Task: estimate the DFT-PBE result for a nanosheet of HfTi3Se6S2 (remark: doubtful).
Answer: electron work function 5.30 eV

Task: estimate the RPBE+SOC result for a nanosheet of SnZrSe4.
Answer: electron work function 5.67 eV

Q: What does WC give for a nanosheet of TaMoS2Se2?
A: The electron work function is 5.04 eV.

Q: What does DFT-PBEsol give for a sheet of Nb2ReS6?
A: The electron work function is 5.73 eV.